formula, space group, case, theory, result
AgAuB2C2, P-3m1, -, DFT-PBEsol, "near-Fermi-level density of states (DOS, window half-width ≈ 0.2 eV) 0.245 states/eV per atom"
Cd2SO, P4/mmm, -, vdW-DF-C09, "near-Fermi-level density of states (DOS, window half-width ≈ 0.2 eV) 0.013 states/eV per atom"
VRh2Sn, I4/mmm, +0.5% biaxial strain in the (001) plane, DFT-r2SCAN, "near-Fermi-level density of states (DOS, window half-width ≈ 0.2 eV) 0.683 states/eV per atom; Fermi-surface average of vF 3.138 10⁵ m/s; electron spin polarization in an energy window around EF 59.77 %; largest on-site spin moment 1.739 μB; ΔE vs. the undeformed cell 0.509 meV atom⁻¹; mean in-plane stress (negative in compression) 1.121 GPa"
S4TaW, No. 187, "+2% biaxial strain parallel to (0001), zero out-of-plane strain", DFT-PBE, "near-Fermi-level density of states (DOS, window half-width ≈ 0.2 eV) 0.399 states/eV per atom"